Computed values

When gallium on the mercury site (Ga_Hg) (site 2 of 3) in ordered Cd0.5Hg0.5Se0.5Te0.5 (P1) (1-in-9 replacement) is calculated with mBEEF, the calculated energy gap between occupied and unoccupied states is 0.000 eV. When neutral antisite iron on the hafnium sublattice (Fe_Hf) (next to 7 Co and 1 Fe) in Hf3FeCo2 (P-3m1) (36-atom supercell) is calculated with BEEF-vdW, the electronic density of states near the Fermi level (within about 0.4 eV) is 0.675 states/eV per atom, the spin polarisation in the vicinity of the Fermi level is 17.96 %, the M_tot per cell is 15.85 Bohr magnetons and the maximum atom-resolved spin moment is 2.978 Bohr magnetons. We ran HLE16 on the (001) surface of scheelite-type CsTcO4 (I41/a) (13.9 Å film) and found that its ionization potential (IP) is 9.07 eV. We ran DFT-HSE06 on the (110) face of VWPd4 (P4/mmm) (7.7 Å slab) (remark: doubtful: it includes the strain energy of another functional's geometry) and found that its surface energy σ is 1.98 J m-2. When the (0001) face of Ir2In3 (P-3m1) (16.5 Å slab) is calculated with DFT (LDA), the surface energy σ is 1.33 J m-2. We ran DFT-PBEsol on a neutral Pt-on-Sc antisite (next to 8 Pt and 6 Sc) in Sc5Pt4Ga (P4/mmm) (40-atom cell) and found that its electronic density of states near the Fermi level (within about 0.4 eV) is 0.562 states/eV per atom. We ran DFT-r2SCAN on a neutral hafnium-site vacancy (V_Hf) (site 1 of 2) in MgHf4S8 (C2/m) (26-atom supercell) and found that its electronic density of states near the Fermi level (within about 0.4 eV) is 0.007 states/eV per atom. We ran MGGAC on MgGePAs (I212121) and found that its harmonic average of the effective mass of holes over crystal directions is 0.333 m_0. When a neutral lanthanum-site vacancy (V_La) in LaOH (R-3m) (24-atom supercell) is calculated with PBEsol+D3, the calculated largest eigenvalue gap in the neighborhood of the Fermi level is 0.862 eV and the calculated energy gap between occupied and unoccupied states is 0.000 eV. When the (001) surface of Ca3Ag2F8 (P2/m) (9.6 Å film) is calculated with HSE03+SOC (remark: doubtful: it includes the strain energy of another functional's geometry), the surface energy σ is 0.26 J m-2. When zinc on the gallium site (Zn_Ga) in BaIrGa2 (P63/mmc) (1-in-16 replacement) is calculated with DFT-HSE06, the electronic density of states near the Fermi level (within about 0.4 eV) is 0.529 states/eV per atom. When a neutral lanthanum interstitial (La_i) in LaNi4Cu (P-6m2) (36-atom supercell) is calculated with DFT-r2SCAN, the electronic density of states near the Fermi level (within about 0.4 eV) is 0.784 states/eV per atom, the spin polarisation in the vicinity of the Fermi level is -26.56 %, the M_tot per cell is 3.499 Bohr magnetons and the maximum atom-resolved spin moment is 0.279 Bohr magnetons.